First-principles data

Q: What does PBEsol give for BaSnV<sub>2</sub>O<sub>8</sub> [No. 164] (remark: doubtful)?
A: The conduction-band effective mass is 3.17 m0.

Q: What does PBEsol give for Mg4SnSiO8 [P3m1] (-1% uniaxial strain along [1-100])?
A: The conduction-band effective mass is 0.41 m0.